Calculated properties

At the DFT-r2SCAN level, the point defect Ar(i) in cubic Dy2O3 shows a QTAIM charge of the Ar atom with the defect in the 0 charge state of -0.04 e and a QTAIM charge of the Ar atom with the defect in the -1 charge state of -0.05 e.